Calculated properties

Task: estimate the HISS result for a (110) slab of Zr4CrZn3 (P4/mmm, tetragonal) (6.9 Å slab) (remark: doubtful: it includes the strain energy of another functional's geometry).
Answer: surface energy 1.41 J/m2

Q: What does LDA give for the (100) surface of LaZnNiGe2 (I-4m2) (4.1 Å film) (remark: doubtful)?
A: The work function is 4.00 eV.

Q: What does PET-OMAD-S (machine-learned potential) give for a Sr atom occupying a La lattice site in La3HfBi5 (P6_3/mcm, hexagonal) (1 out of 12)?
A: The substitution energy is 0.26 eV.

Q: What does PBEsol give for a (10-11) slab of Sn3Sb2Se6 (P-31m, trigonal) (9.3 Å slab)?
A: The mean distance to the nearest neighbour is 2.700 Å, the distance between the film's outermost nuclei is 7.738 Å and the shortest distance between two atoms is 2.593 Å.